Simulation summary

Zr2WTi2C5 [R3m] / r²SCAN / lattice constant a: 3.176 Å / lattice constant c: 38.89 Å / density: 7.657 g/cm³ / mean distance to the nearest neighbour: 2.229 Å / shortest distance from W to its first shell of neighbours: 2.200 Å / longest distance from W to its first shell of neighbours: 2.200 Å
MgSc2Ni [P4/mmm, No. 123] / PET-OMat-S (machine-learned potential) / volume: 19.8 Å³/atom
InGaNAs [Pmm2, No. 25] / GGA-PBEsol / density of states within about 0.4 eV of the Fermi level: 0.087 states/eV per atom
YScTaNbO8 [P2, No. 3], ε_[100] = +2%, uniaxial / MACE-MPA-0 (machine-learned potential) / volume: 12.7 Å³/atom
C2H6Cl5TaTe [Cmc2_1, No. 36] / HLE17 (remark: doubtful) / mean electron mass: 8.29 m_e
MgInF5 [Immm, No. 71] / HSE / theoretical band gap: 6.11 eV
In4B3P6Sb [R3m, No. 160] / PET-OMat-S (machine-learned potential) / bulk modulus: 73 GPa
Co3Pt4Cu5 [P3m1, No. 156] / TM (remark: doubtful: it includes the strain energy of another functional's geometry) / energy of formation: 0.05 eV/atom
Ni3Rh5 [P4/mmm, No. 123] / DFT-LDA / density of states within about 0.2 eV of the Fermi level: 1.698 states/eV per atom
PtCo2Cu2Al5 [C2/m, No. 12] / MACE-MPA-0 (machine-learned potential) (remark: without LO-TO splitting) / top optical phonon: 350 cm-1
MoCo2NiSi5 [Cm, No. 8] / MACE-MPA-0 (machine-learned potential) / lowest optical phonon at the zone centre (negative if imaginary): 120.9 cm⁻¹
C6H3I3 [P2_12_12_1, No. 19] / rev-vdW-DF2 / mean electron mass: 1.27 m_e